Calculated properties

MnCoGa2 (space group I4/mmm), neutral Mn-on-Co antisite, 32-atom cell, from the pure elements by GGA-PBEsol => defect formation enthalpy ΔHf 0.4 eV
orthorhombic ordered W0.6Mo0.4Si2 (space group Fmmm) by MACE-MPA-0 (machine-learned potential) (remark: without LO-TO splitting) => highest phonon wavenumber at q = 0 (without LO–TO splitting) 395 cm^-1
orthorhombic intermetallic W4Ag (space group Fmmm), (010) surface plane, 6.7 Å slab by GGA-PBE => near-Fermi-level density of states (DOS, window half-width ≈ 0.2 eV) 0.940 states/eV per atom
A15 Nb3Pt by PET-OMAD-S (machine-learned potential) => formation energy from the elements -0.4 eV per atom